Computed values

r²SCAN run on MgNiAl9 [P63/mmc] finished: Fermi-level DOS projected onto Ni 3d orbitals (per eV per Ni atom) = 0.25, Fermi-level DOS projected onto Al 3p orbitals (per eV per Al atom) = 0.21
r²SCAN run on Ir2Ti [No. 12] finished: Fermi-level DOS projected onto Ti 3d orbitals (per eV per Ti atom) = 0.39, Fermi-level DOS projected onto Ir 5d orbitals (per eV per Ir atom) = 0.39
r²SCAN run on SnAu3Ba2 [No. 44] finished: Fermi-level DOS projected onto Ba 5d orbitals (per eV per Ba atom) = 0.42, Fermi-level DOS projected onto Au 5d orbitals (per eV per Au atom) = 0.078, Fermi-level DOS projected onto Sn 5s orbitals (per eV per Sn atom) = 0.035, Fermi-level DOS projected onto Sn 5p orbitals (per eV per Sn atom) = 1.13
r²SCAN run on ZnAu2Y [No. 166] finished: Fermi-level DOS projected onto Y 4d orbitals (per eV per Y atom) = 0.85, Fermi-level DOS projected onto Au 5d orbitals (per eV per Au atom) = 0.062, Fermi-level DOS projected onto Zn 3d orbitals (per eV per Zn atom) = 0.007